At the DFT-LDA level, cubic In₄BiSb₃ (P4̄3m, No. 215) shows an energy of mixing from InSb and InBi in the F-43m structure of 4.019 meV/atom and a highest zone-centre vibration of the computed cell of 176.8 cm⁻¹.